First-principles data

Within DFT-PBEsol, a neutral tin vacancy in SrAg6Sn2 (space group P4/mmm) (36-atom supercell, referenced to the pure elements) is found to have a ΔE_f of 1.48 eV. Within DFT-r2SCAN, a neutral zirconium vacancy (next to 12 Zr) in YZr11 (space group P6/mmm) (Zr-rich limit, 36-atom supercell) is found to have a ΔE_f of 1.17 eV. Within DFT-r2SCAN, the neutral oxygen interstitial in thallium cobalt trichloride (TlCoCl3) (space group P6_3/mmc) (30-atom supercell, referenced to the pure elements) (remark: doubtful: the cells may be in different spin or electronic states, so their differences needn't come from the stated change) is found to have a ΔE_f of 0.55 eV. A neutral aluminum vacancy in Zr5AlSb3 (space group P6_3/mcm) (36-atom supercell, referenced to the pure elements) was studied in PET-OMat-S (machine-learned potential), where its ΔE_f equals 1.06 eV.